HfTi2MoN4 (P-3m1), (11-20) surface, 7.3 Å thin film
functional: PBEsol
work function: 3.5 eV

scheelite ScVO4, (0 0 1) surface, 13.2 Å thin film
functional: PBEsol
surface energy: 0.6 J/m²

HfNb2VN4 (P3m1), (11-20) surface, 5.9 Å thin film
functional: PBEsol
surface energy: 2.7 J/m²

Mn2AuN (R-3m)
functional: PET-OMat-S (machine-learned potential)
volume: 12 Å³ per atom

AgGeSiP3 (Cm), substitutional iron impurity at the germanium site, with 25% iron
functional: r2SCAN
density of states within about 0.4 eV of the Fermi level: 0.190 states/eV per atom
spin polarisation near the Fermi level: -16.05 %

In3GaAl3P7 (Cm), neutral indium on the aluminum site (site 2 of 3), supercell size: 42 atoms
functional: DD-r2SCANH
computed widest gap near the Fermi level: 2.048 eV
computed gap between filled and empty levels: 2.048 eV

TiNb5Al2C4 (P-3m1), neutral Ti-on-Al antisite, 48-atom cell, from the pure elements
functional: PBEsol
formation energy: 1.1 eV

La2Ni2O5 (C2/c), Se substituting for O (4-fold site), 1 in 20
functional: HSE06
computed widest gap near the Fermi level: 2.740 eV
computed gap between filled and empty levels: 2.740 eV
net spin moment of the cell: 8 μB
largest spin moment on one atom: 1.705 μB

C14 Laves phase KNa2, (10-10) surface, 12.7 Å thin film
functional: HSE06
work function: 2.4 eV

VTiTaO6 (P42nm)
functional: r2SCANh
remark: doubtful
computed widest gap near the Fermi level: 1.715 eV

Hf6CoSe2 (P31m), substitutional bromine impurity at the selenium site, substitution level 1/6
functional: PBEsol+DMFT
largest lasting moment of a d shell in the paramagnet: 0.085 μB
largest instantaneous moment of a d shell: 1.439 μB

NbV2Ga3F18 (P-1)
functional: PBEsol
formation energy: -2.6 eV per atom

La2RhCo3As4 (P-4m2)
functional: OFR2
remark: doubtful: it includes the strain energy of another functional's geometry
formation energy: -0.9 eV per atom

B20 RuGe (P213), substitutional cobalt impurity at the ruthenium site, substitution level 1/16
functional: r2SCAN
lattice constant a: 4.846 Å
mean distance from the doped site to its 13 nearest neighbours: 2.746 Å
change in volume per atom: -0.656 %

Sc2Pd2Sn (R-3m), (0001) surface, 14.7 Å thin film
functional: r2SCAN
work function: 3.0 eV

Zr2ZnAl (Amm2)
functional: LDA
density of states within about 0.2 eV of the Fermi level: 1.200 states/eV per atom
mean Fermi velocity: 2.848 10⁵ m/s